Computed values

C5H14ClN3 (space group P21/c, no. 14)
functional: HSE06+D3
remark: doubtful: two programs disagree under rVV10
distance from chlorine to the furthest atom in its first coordination sphere: 2.311 Å

C12H16Cl2AuN4O2 (space group P-1, no. 2), +1.6% biaxial strain in the (001) plane
functional: r²SCAN+D3(BJ)
distance from chlorine to the furthest atom in its first coordination sphere: 2.674 Å
lattice strain Δd/d0 of the (001) planes: -0.964 %